First-principles data

When Rb2Hg3Br8 (space group C2/m) is calculated with r²SCAN+rVV10, the mean Bader charge (Rb) is 0.86 e, the mean Bader charge (Hg) is 0.72 e and the mean Bader charge (Br) is -0.48 e.